DFT results

## 3C-SiC (F-43m) with P on 3.7% of the C sites (1.8×10²¹ cm⁻³), periodic array of neutral dopants, at the undoped r2SCAN lattice, no spin-orbit coupling
r²SCAN results
remark: not checked against measurements
Fermi level relative to the conduction band minimum of the undoped host at the same electron concentration with a jellium background: 0.712 eV

## Si:Sb (Fd-3m, [Sb] = 7.7×10²⁰ cm⁻³, 1.56% of Si sites), regularly spaced neutral dopants, constrained to the pristine r2SCAN cell, no SO coupling
r²SCAN results
remark: not checked against measurements
Fermi level relative to the conduction band minimum in the rigid-band model of the undoped host with the same number of electrons: 0.237 eV
rigid-band density of states at the Fermi level of the undoped host at the same electron concentration: 6e+21 per eV per cm³

## GaAs (F-43m) at a substitutional Si doping level of 8.1×10²⁰ cm⁻³ (Ga-site dopant fraction x = 3.7%), regularly spaced neutral dopants, constrained to the pristine r2SCAN cell, no SO coupling
TASK on r2SCAN geometries results
remark: not checked against measurements; the sampled k-points may miss some valleys
Fermi level relative to the conduction band minimum of the undoped host at the same electron concentration with a jellium background: 0.686 eV

## InGaZnO<sub>4</sub>:Al (R3m, 25% substitution on the Zn site, [Al] = 3.1×10²¹ cm⁻³), crystalline, Ga and Zn in distinct layers, ordered neutral dopants, lattice constants fixed at pristine r2SCAN values, SOC neglected
r²SCAN results
remark: not checked against measurements
Fermi level relative to the conduction band minimum of the undoped host at the same electron concentration with a jellium background: 1.997 eV

## Ga-site-doped GaN (P63mc, [Ge]/([Ge]+[Ga]) = 2.78%, N_Ge = 1.2×10²¹ cm⁻³), regularly spaced neutral dopants, constrained to the pristine r2SCAN cell, no SO coupling
r²SCAN results
remark: not checked against measurements
Fermi level relative to the conduction band minimum in the rigid-band model of the undoped host with the same number of electrons: 1.338 eV
rigid-band density of states at the Fermi level of the undoped host at the same electron concentration: 2e+21 per eV per cm³

## 3C-SiC crystal (F-43m) with 1.5×10²¹ arsenic atoms per cubic centimeter incorporated on 3.12% of its silicon sites, regularly spaced neutral dopants, constrained to the pristine r2SCAN cell, no SO coupling
r²SCAN results
remark: not checked against measurements
E<sub>F</sub> − E<sub>C</sub>: 0.632 eV

## beta-Ga<sub>2</sub>O<sub>3</sub> (C2/m) containing 1.6×10²¹ hydrogen atoms per cubic centimeter in place of 2.78% of its oxygen atoms, neutral dopant in a periodic supercell, site coordinated by 3 Ga (1 tetrahedral), undoped r2SCAN lattice parameters, C<sub>s</sub> site symmetry, without SOC
LAK on r2SCAN geometries results
remark: not checked against measurements; another form is close in energy, and other methods may prefer it
Fermi level relative to the conduction band minimum of the undoped host at the same electron concentration with a jellium background: 1.343 eV

## 3C-SiC crystal (F-43m) with 3.0×10²¹ phosphorus atoms per cubic centimeter incorporated on 6.25% of its silicon sites, regularly spaced neutral dopants, constrained to the pristine r2SCAN cell, no SO coupling
r²SCAN results
remark: not checked against measurements
Fermi level relative to the conduction band minimum in the rigid-band model of the undoped host with the same number of electrons: 0.960 eV
rigid-band density of states at the Fermi level of the undoped host at the same electron concentration: 5.6e+21 per eV per cm³

## Zn-site-doped ZnO (P63mc, [Hf]/([Hf]+[Zn]) = 2.78%, N_Hf = 1.2×10²¹ cm⁻³), regularly spaced neutral dopants, constrained to the pristine r2SCAN cell, no SO coupling
r²SCAN results
remark: not checked against measurements
Fermi level relative to the conduction band minimum of the undoped host at the same electron concentration with a jellium background: 1.691 eV

## ZnO (P63mc) with Sb on 2.08% of the Zn sites (8.8×10²⁰ cm⁻³), periodic array of neutral dopants, at the undoped r2SCAN lattice, site symmetry 3m, no spin-orbit coupling
r²SCAN results
remark: not checked against measurements; another form is close in energy, and other methods may prefer it
Fermi level relative to the conduction band minimum in the rigid-band model of the undoped host with the same number of electrons: 1.060 eV
rigid-band density of states at the Fermi level of the undoped host at the same electron concentration: 1.7e+21 per eV per cm³

## ZnO (space group P63mc) with 1.39% In occupancy of the Zn sites (5.9×10²⁰ In atoms per cm³), regularly spaced neutral dopants, constrained to the pristine r2SCAN cell, no SO coupling
TASK on r2SCAN geometries results
remark: not checked against measurements
Fermi level relative to the conduction band minimum in the rigid-band model of the undoped host with the same number of electrons: 0.789 eV
rigid-band density of states at the Fermi level of the undoped host at the same electron concentration: 1.4e+21 per eV per cm³

## SiGe (F-43m) at a substitutional Sb doping level of 2.2×10²⁰ cm⁻³ (Ge-site dopant fraction x = 0.926%), neutral dopants arranged periodically in an ordered alloy, fixed undoped r2SCAN cell, without spin-orbit interaction
LAK on r2SCAN geometries results
remark: not checked against measurements
E<sub>F</sub> − E<sub>C</sub>: 0.103 eV

## SiGe (F-43m) with a substitutional phosphorus concentration of 1.5×10²¹ cm⁻³ (6.25% of the silicon sublattice), neutral dopants arranged periodically in an ordered alloy, fixed undoped r2SCAN cell, without spin-orbit interaction
HSE06 on r2SCAN geometries results
remark: not checked against measurements; the sampled k-points may miss some valleys
E<sub>F</sub> − E<sub>C</sub>: 0.353 eV

## In-site-doped InGaZnO<sub>4</sub> (R3m, W/(W + In) = 6.25 at.%, N_W = 7.7×10²⁰ cm⁻³), crystal with Ga and Zn in separate layers, periodic array of neutral dopants, at the undoped r2SCAN lattice, site symmetry 3m, no spin-orbit coupling
r²SCAN results
remark: not checked against measurements; dopant states pin the Fermi level, so the carrier count is an estimate
Fermi level relative to the conduction band minimum in the rigid-band model of the undoped host with the same number of electrons: 0.719 eV
rigid-band density of states at the Fermi level of the undoped host at the same electron concentration: 1e+21 per eV per cm³

## InGaZnO4 (R3m) with Zr on 11.1% of the Ga sites (1.4×10²¹ cm⁻³), crystal with Ga and Zn in separate layers, periodic array of neutral dopants, at the undoped r2SCAN lattice, no spin-orbit coupling
r²SCAN results
remark: not checked against measurements
Fermi level relative to the conduction band minimum in the rigid-band model of the undoped host with the same number of electrons: 1.338 eV
rigid-band density of states at the Fermi level of the undoped host at the same electron concentration: 2.1e+21 per eV per cm³

## InP (F-43m) at a substitutional S doping level of 6.1×10²⁰ cm⁻³ (P-site dopant fraction x = 3.12%), periodically arranged neutral impurities, cell dimensions from r2SCAN+rVV10 for the undoped crystal, no spin-orbit interaction
HSE06 on r2SCAN geometries results
remark: not checked against measurements
Fermi level relative to the conduction band minimum in the rigid-band model of the undoped host with the same number of electrons: 0.979 eV
rigid-band density of states at the Fermi level of the undoped host at the same electron concentration: 3.7e+21 per eV per cm³

## Si3Ge (P-4m2) with Bi on 0.694% of the Si sites (2.5×10²⁰ cm⁻³), ordered alloy, periodic array of neutral dopants, site beside 2 Si and 2 Ge, at the undoped r2SCAN lattice, site symmetry mm2, no spin-orbit coupling
r²SCAN results
remark: not checked against measurements; another form is close in energy, and other methods may prefer it; the sampled k-points may miss some valleys
E<sub>F</sub> − E<sub>C</sub>: 0.248 eV

## F-doped SnO<sub>2</sub> (P42/mnm, 2.08% of O sites substituted, 1.1×10²¹ cm⁻³), regularly spaced neutral dopants, constrained to the pristine r2SCAN cell, no SO coupling
LAK on r2SCAN geometries results
remark: not checked against measurements
E<sub>F</sub> − E<sub>C</sub>: 1.230 eV

## 4H-SiC (P63mc) with P on 0.781% of the Si sites (3.8×10²⁰ cm⁻³), periodic array of neutral dopants, site beside 4 C (quasi-cubic), at the undoped r2SCAN lattice, site symmetry 3m, no spin-orbit coupling
LAK on r2SCAN geometries results
remark: not checked against measurements; another form is close in energy, and other methods may prefer it
Fermi level relative to the conduction band minimum of the undoped host at the same electron concentration with a jellium background: 0.207 eV

## Si3Ge (P-4m2) with As on 1.56% of the Ge sites (1.9×10²⁰ cm⁻³), ordered alloy, periodic array of neutral dopants, at the undoped r2SCAN lattice, no spin-orbit coupling
LAK on r2SCAN geometries results
remark: not checked against measurements; the sampled k-points may miss some valleys
Fermi level relative to the conduction band minimum of the undoped host at the same electron concentration with a jellium background: 0.200 eV

## 4H-SiC:Sb (P63mc, 1.56% of Si sites, [Sb] = 7.6×10²⁰ cm⁻³), neutral dopant in a periodic supercell, hexagonal site with 4 C neighbors, undoped r2SCAN lattice parameters, 3m site symmetry, without SOC
LAK on r2SCAN geometries results
remark: not checked against measurements; another form is close in energy, and other methods may prefer it
E<sub>F</sub> − E<sub>C</sub>: 0.278 eV

## InAs (F-43m) with Se on 6.25% of the As sites (1.1×10²¹ cm⁻³), periodic array of neutral dopants, at the undoped r2SCAN+rVV10 lattice, no spin-orbit coupling
HSE06 on r2SCAN geometries results
remark: not checked against measurements; the sampled k-points may miss some valleys
E<sub>F</sub> − E<sub>C</sub>: 1.508 eV

## GaN (space group P63mc) with 2.08% S occupancy of the N sites (9.2×10²⁰ S atoms per cm³), regularly spaced neutral dopants, constrained to the pristine r2SCAN cell, no SO coupling
LAK on r2SCAN geometries results
remark: not checked against measurements
Fermi level relative to the conduction band minimum in the rigid-band model of the undoped host with the same number of electrons: 1.134 eV
rigid-band density of states at the Fermi level of the undoped host at the same electron concentration: 1.7e+21 per eV per cm³

## Si3Ge (P-4m2) with As on 2.08% of the Si sites (7.5×10²⁰ cm⁻³), ordered alloy, periodic array of neutral dopants, site beside 2 Si and 2 Ge, at the undoped r2SCAN lattice, site symmetry mm2, no spin-orbit coupling
r²SCAN results
remark: not checked against measurements; another form is close in energy, and other methods may prefer it; the sampled k-points may miss some valleys
Fermi level relative to the conduction band minimum of the undoped host at the same electron concentration with a jellium background: 0.397 eV